clean Ru(0001) surface, (cyclopentadienyl)trimethoxohafnium adsorbed on a full inhibitor layer of bis(dimethylamino)dimethylsilane (bound by SiMe2(NMe2)2 → SiC6H17N2* + ½ H2; 1.9 per nm²), 1.57 nm² cell; r²SCAN+rVV10 (remark: not checked against measurements); molecular adsorption energy (negative if bound) -0.78 eV
a parallel bilayer of InSe with its upper layer shifted 5/12 of the cell's long diagonal from AbbA AbbA stacking, at +1% biaxial strain, sites lettered from the bottom, anions in capitals, AbbA BccB is at 1/3; r²SCAN+rVV10 (remark: not checked against measurements); stacking energy relative to AbbA BccB 11.56 meV per unit cell; perpendicular distance between facing atomic planes of neighbouring layers 3.180 Å; electrostatic potential of the top vacuum region relative to the bottom one 2.7 mV
Ce-doped antipolar orthorhombic Pbca Hf₀.₅Zr₀.₅O₂ with 6.25% of the cation sites occupied by Ce, clamped to the polar phase's (001) plane at -3% biaxial strain, in its own lowest orientation, one quasi-random Hf15Zr15Ce2O64 cell; DFT (r2SCAN) (remark: not checked against measurements); shortest lattice parameter of the pseudocubic cell 4.926 Å; pseudocubic lattice parameter bpc, with apc ≤ bpc ≤ cpc 5.127 Å; longest pseudocubic lattice constant 5.315 Å
CHCHCHCHC adsorbed on Si-terminated ZrSi2(021) (axes c < a < b); rev-vdW-DF2; sum of net atomic Bader charges over the adsorbate -2.43 e; adsorbate-induced work function change, one adsorbate per 0.92 nm² -0.70 eV; ω_max of the adsorbate (harmonic) 3090 cm-1
O(2×1)/Mo(110) with threefold-hollow adsorption at θ_O = 0.5, surface Mo atom (bonded to O and 10 Mo, and to O and C of the adsorbate; 1.1 Å below the adsorbate-free surface's top heavy atom) beside reacted tricarbonyl(1,3-cyclohexadiene)ruthenium (split into C8H8O2Ru (on Mo and O) and CO (on Mo)), coverage 0.89 per nm²; r²SCAN ΔSCF on r²SCAN+rVV10 geometries (remark: its lab check passed, but had no case like this; other products may be lower); Fermi-referenced Mo 3d5/2 XPS binding energy calibrated to a single measured peak 228.28 eV; molybdenum 3d5/2 core-electron binding energy shift (ΔCEBE) from the same level in the substrate 0.39 eV; initial-state component of the Mo 3d5/2 binding energy shift with respect to the substrate line 0.53 eV; ΔBE_final(Mo 3d5/2) vs. substrate peak -0.14 eV
wurtzite zinc(II) oxide in P6₃mc, No. 186, N_O defect, charge +2, spin 1/2, about Cs symmetry, nucleus: Zn with 4 O at 1.97 to 1.99 Å, 5.01 Å from the atom with the most spin, mean of 2 alike; PBEsol on HSE06 geometries (remark: this charge is never the stable one); eQV_zz/h (⁶⁷Zn) 3.21 MHz; spin-up minus spin-down electron count in the atom's Voronoi cell 0.003 electrons
4H-SiC(0001), with one OH on each top Si atom, band of the antisymmetric Si-O stretch of O bonded to two Si (one mode per cell) at the reacting site after the step O-H* + SiMe3(NMe2) → O-SiMe3* + HNMe2, 1.0 nm² cell; rev-vdW-DF2 (remark: not checked against measurements; an idealized termination; the product may have lower forms); out-of-plane IR intensity per cell 310 km/mol
β-phase Si₃N₄(0001) functionalized with 6.0 OH nm⁻² and 6.0 NH nm⁻², recoil ejection of H from the surface, kick along the outward normal to the H atom, which has 1 H-O bond to the surface and lies 0.07 Å below the highest atom, 1.50 nm² cell at 0 K, one trajectory after a recoil of 7.51 eV; r²SCAN molecular dynamics; restoring force on H at 1.43 fs 2.46 eV/Å; restoring force on H at 2.99 fs 5.23 eV/Å; restoring force on H at 4.86 fs 5.02 eV/Å; restoring force on H at 8.01 fs 1.34 eV/Å; restoring force on H at 12.76 fs 0.28 eV/Å